DFT results

| compound | symmetry | case | theory | remark | top zone-centre optical mode [cm⁻¹] |
|---|---|---|---|---|---|
| InAl3P2Sb2 | Cm | -2% biaxial strain in the (001) plane | GGA-PBEsol | without LO-TO splitting | 441 |